HSE06 hybrid DFT predicts that β-vanadium pentoxide(102) surface (P2_1/m) (O termination above V, O, O, O, 2 O, 2 V, 2 O, V and O, from the bulk band edges) has an ionization potential of 9.51 eV.
HSE06 hybrid DFT gives SmCuS2(001) surface (P2_1/c) (a half layer of S termination above Cu, from the bulk band edges) (remark: 4f levels left out) an electron affinity of 3.71 eV.
r2SCAN+rVV10 predicts that C16H14N2O4Pb(010) surface (C2/c) (2 O termination above 2 H and, on the other side, 2 H termination above 2 H and C2N2) has a mean surface energy of 0.22 J/m² and a mean tensile surface stress averaged over directions of 0.1 N/m.
r2SCAN with HSE06 band edges gives Ti on Pb's site in pre-perovskite PbTiO3 (I4/m) (remark: further charges may be stable) a unpaired electrons (charge +2) of 0.00 and a unpaired electrons (charge +1) of 1.